First-principles data

Calculations on Cu substituting for Si at the coincidence interface of Pnma NiSi(010) with Ta-terminated WC-type TaN(0001) (solute coverage 1 atom per 1.42 nm², 5:19 coincidence cell, 7.4° rotation, TaN strained 3.5% and -3%) with DFT-r2SCAN (remark: not checked against measurements; an idealized interface, with no sites tried inside the TaN; the host has moments that may be an artifact; the conductor would break within itself first) yield a solute energy on the TaN fracture surface minus that on a substitutional site in bulk NiSi of -0.61 eV.